* Fr5InCl6 in C2/m: r²SCAN+rVV10 mean atoms-in-molecules (AIM) basin volume for Fr 44.6 Å^3, mean atoms-in-molecules (AIM) basin volume for In 34.3 Å^3, mean atoms-in-molecules (AIM) basin volume for Cl 38.3 Å^3